DFT results

ZnGa2Se4 in Fd-3m
functional: SCAN
harmonic average of the effective mass of holes over crystal directions: 0.567 m₀

GeI2 in P6_3mc, keeping the GeAt2 lattice
functional: PBEsol
harmonic average of the effective mass of holes over crystal directions: 1.624 m₀

Al2SeSCl2 in Pm, +2.4% uniaxial strain along [010]
functional: r2SCAN+D4
harmonic average of the effective mass of holes over crystal directions: 1.524 m₀
median optical excitation energy: 8.057 eV

RbTaO3 in Pm-3m
functional: rev-vdW-DF2
remark: doubtful
harmonic average of the effective mass of holes over crystal directions: 1.374 m₀

corundum-type Mg4Ta2O9 in P-3c1, +0.75% biaxial strain in the (0001) plane
functional: PBEsol
remark: doubtful
harmonic average of the effective mass of holes over crystal directions: 2.736 m₀

In2PbCl2Br2 in C2/m
functional: MS1
harmonic average of the effective mass of holes over crystal directions: 0.646 m₀

Xe in Im-3m
functional: LDA
remark: doubtful
harmonic average of the effective mass of holes over crystal directions: 1.038 m₀

M'-LuTaO4 in P2/c, -1% biaxial strain in the (100) plane
functional: PBEsol
harmonic average of the effective mass of holes over crystal directions: 1.826 m₀
strain energy Es: 2.327 meV atom⁻¹
direction-averaged in-plane stress σip (positive for tension): -2.851 GPa

NiCo2HfO6 in R3
functional: HISS
harmonic average of the effective mass of holes over crystal directions: 5.420 m₀
largest atomic spin magnetic moment: 1.744 Bohr magnetons

Ba2SiOSe3 in P21/m
functional: HSE06
remark: doubtful
harmonic average of the effective mass of holes over crystal directions: 0.561 m₀

AlTaN2O in P4mm, at 10 GPa
functional: WC
remark: doubtful
harmonic average of the effective mass of holes over crystal directions: 1.123 m₀

Ga2Al4AsSb5 in P3m1
functional: PBEsol
remark: doubtful: the gap is so narrow that the bands may be inverted
harmonic average of the effective mass of holes over crystal directions: 0.091 m₀

C5FeO5 in C2/c, -2.4% biaxial strain in the (100) plane
functional: r2SCAN+D3(BJ)
remark: doubtful
harmonic average of the effective mass of holes over crystal directions: 6.207 m₀

LaGeO2Br in I4mm
functional: revTPSS
harmonic average of the effective mass of holes over crystal directions: 1.117 m₀

C4OS5 in Pc
functional: rVV10
harmonic average of the effective mass of holes over crystal directions: 1.911 m₀

Zr4Rh4SbAs3 in P-43m, -1.5% uniaxial strain along [001]
functional: PBEsol
harmonic average of the effective mass of holes over crystal directions: 0.381 m₀
strain energy Es: 2.054 meV atom⁻¹
uniaxial stress σ (positive in tension): -2.291 GPa